Calculated properties

Formula, Symmetry, System, Method, Result
Li2TaNbO6, R3, -, PBEsol, computed maximum bandgap in the neighbourhood of the Fermi energy 3.535 eV; computed HOMO-LUMO gap 3.535 eV
cubic Sc₄C₃, I4̄3d, "Bi substituting for Sc, 1 out of 16", r2SCAN, computed maximum bandgap in the neighbourhood of the Fermi energy 0.821 eV; computed HOMO-LUMO gap 0.821 eV
KCr5Se8, C2/m, "neutral Se interstitial, 28-atom cell", HSE03, computed maximum bandgap in the neighbourhood of the Fermi energy 0.409 eV; computed HOMO-LUMO gap 0.409 eV; cell spin magnetic moment 30 μB; maximum atom-resolved spin moment 3.231 μB
orthorhombic ordered Sn₀.₅Ge₀.₁₂₅Si₀.₃₇₅, Amm2, "neutral F at an interstitial site, calculated in a cell of 32 atoms", HSE06, computed maximum bandgap in the neighbourhood of the Fermi energy 0.269 eV; computed HOMO-LUMO gap 0.000 eV